DFT results

We ran TM on the monoclinic WAlO$_{4}$(010) surface (P2$_{1}$/c, monoclinic) (9.0 Å thick film) and found that its WF is 4.63 eV. When a neutral missing iridium atom (VIr) in tetragonal FeIr$_{4}$Al$_{3}$ (P4/mmm, tetragonal) (supercell of 32 atoms) is calculated with r²SCAN, the average outward breathing displacement of the defect's nearest neighbours is -0.099 Å and the largest host-atom relaxation distance is 0.113 Å. We ran r²SCAN on the (10-11) surface of corundum-type V2O3 (R-3c) (6.0 Å film) and found that its avg. NN distance r$_{NN}$ is 1.862 Å, its extent of the slab's atomic coordinates along the surface normal is 6.008 Å and its shortest interatomic distance is 1.806 Å. We ran HISS on a neutral missing palladium atom (VPd) (site 2 of 5) in tetragonal MnPd$_{14}$Ag (P4/mmm, tetragonal) (supercell of 32 atoms) and found that its net spin magnetization integrated over the cell is 18.58 μB and its maximum spin magnetic moment on a single atom is 4.542 μB. When a substitutional platinum impurity at the silicon site (PtSi) in cubic dimagnesium silicate (Mg$_{2}$SiO$_{4}$) (Fd$\bar{3}$m, cubic) (site fraction 1/8) is calculated with PBEsol, the net spin magnetization integrated over the cell is 2 μB and the maximum spin magnetic moment on a single atom is 0.872 μB. When the rhombohedral Sc$_{4}$Zn$_{3}$Al(11$\bar{2}$0) surface (R$\bar{3}$m, rhombohedral) (4.7 Å thick film) is calculated with PBEsol, the WF is 3.62 eV. When a substitutional nickel impurity at the gold site (NiAu) (site 2 of 2) in orthorhombic Tl$_{2}$Au$_{4}$S$_{3}$ (Pmmn, orthorhombic) (site fraction 1/16) is calculated with HSE06, the calculated widest band gap in the vicinity of the Fermi level is 1.688 eV, the calculated energy of the lowest unoccupied state relative to the highest occupied state is 1.688 eV, the net spin magnetization integrated over the cell is 1 μB and the maximum spin magnetic moment on a single atom is 0.889 μB. When undoped Tl2Au4S3 (phase not stated) is measured, the band gap is 1.63 eV (direct). When neutral interstitial oxygen (O$_{i}$) in tetragonal Rh$_{3}$Pt (I4/mmm, tetragonal) (supercell of 32 atoms) is calculated with r²SCAN, the electronic DOS in a window of about ±0.4 eV centered on the Fermi energy is 1.372 states/eV per atom.